Compound & Space group & System & Method & Remark & Result \\
\hline
Ti2Ru3In & P4/mmm & - & LDA & - & density of states within about 0.2 eV of the Fermi level 0.532 states/eV per atom \\
Co8Pd & I4/mmm & under biaxial strain of +3% in the (001) plane & r2SCAN & - & calculated band gap 0.00 eV \\
ZrSrN2 & R-3m & - & PBEsol & - & shear modulus (Hill average) 117.2 GPa; Young's modulus (Hill average) 283.6 GPa; elastic constant C11 326.0 GPa; elastic constant C12 82.49 GPa; elastic constant C13 76.50 GPa; elastic constant C33 344.9 GPa \\
GaCr4 & I4/m & - & r2SCAN & - & density 7.820 g/cm³; mean distance to the nearest neighbour 2.449 Å; mean distance from Ga to its 14 nearest neighbours 2.666 Å \\
PbRhTa & F-43m & - & r2SCAN & - & density 13.39 g/cm³; mean distance to the nearest neighbour 2.704 Å; lattice constant a 6.246 Å; mean distance from the Pb site to its 4 nearest neighbours 2.704 Å \\
Ag2HfMg & Fm-3m & - & r2SCAN & - & density 9.407 g/cm³; mean distance to the nearest neighbour 2.884 Å; lattice constant a 6.661 Å; mean distance from the Ag site to its 8 nearest neighbours 2.884 Å \\
Rb2CaThO4 & P2/m & +2.4% biaxial strain in the (010) plane & HSE06 & - & calculated smallest direct gap 4.544 eV \\
Nb3Ta3S4 & Amm2 & - & r2SCAN+rVV10+SOC & doubtful & density of states within about 0.4 eV of the Fermi level 0.465 states/eV per atom \\